ωB97X-D3(BJ) run on gas-phase reaction Si(CH3)3(NH2) + NH3 → Si(CH3)2(NH2)2 + CH4 finished: S(products) − S(reactants) at 298 K and 1 bar = -11.7 J/(mol K), zero-point energy difference (products minus reactants) = 0.1 kJ mol⁻¹
ωB97X-D3(BJ) run on gas-phase Ti(N(CH3)2)4 + H2O2 → Ti(N(CH3)2)3(OOH) + HN(CH3)2 finished: S(products) − S(reactants) at 298 K and 1 bar = 4.2 J/(mol K), zero-point energy difference (products minus reactants) = 6.6 kJ mol⁻¹
PBE0-D3(BJ) run on the gas-phase reaction Hf(NHtBu)(OMe)3 → Hf(OMe)3 + NHtBu (remark: not checked against measurements) finished: reaction entropy at a temperature of 298 K and a pressure of 1 bar = 199 J/(mol K)
ωB97X-D3(BJ) run on the gas-phase protolysis Ir(cod)Cp + N2H4 → Ir(NH2NH)(cod) + CpH, cod: 1,5-cyclooctadiene finished: S(products) − S(reactants) at 298 K and 1 bar = 11.5 J/(mol K), zero-point energy difference (products minus reactants) = -4.5 kJ mol⁻¹
ωB97X-D3(BJ) run on bimolecular gas-phase exchange AlF3 + BBr3 → AlBrF2 + BBr2F finished: S(products) − S(reactants) at 298 K and 1 bar = 19.6 J/(mol K), zero-point energy difference (products minus reactants) = 1.9 kJ mol⁻¹
ωB97X-D3(BJ) run on gas-phase reaction B(CH3)3 + CH3CH2OH → B(CH3)2(OCH2CH3) + CH4 finished: S(products) − S(reactants) at 298 K and 1 bar = -30.4 J/(mol K), zero-point energy difference (products minus reactants) = 1.7 kJ mol⁻¹
ωB97X-D3(BJ) run on the gas-phase silylation Ta(N(CH3)2)5 + SiH2Cl2 → Ta(N(CH3)2)4(SiHCl2) + HN(CH3)2 finished: S(products) − S(reactants) at 298 K and 1 bar = 12.5 J/(mol K), zero-point energy difference (products minus reactants) = 9.1 kJ mol⁻¹
ωB97X-D3(BJ) run on protonolysis channel of the gas-phase In(CH3)3 + CH3C(O)OH reaction leading to In(CH3C(O)O)(CH3)2 + CH4 finished: S(products) − S(reactants) at 298 K and 1 bar = -43.4 J/(mol K), zero-point energy difference (products minus reactants) = 0.0 kJ mol⁻¹